Gd7Ni4Sb7 (R3) by DFT (r2SCAN) (remark: the magnetic order is undecided) => largest atomic magnetic moment 7.06 μB, saturation magnetisation μ_0M_s 0.00 T, absolute DOS spin polarization at E_F 0.00 %, magnetic energy difference ΔE = E_other − E_FM (lowest-energy other order) -6 meV per magnetic atom